{"compound": "Sc4RuRh2Sn", "space_group": "R-3m, No. 166", "system": "In atom occupying a Sn lattice site, 1/4 substitution", "method": "HSE06", "DOS within ~0.4 eV of E_F [states/eV per atom]": 0.366}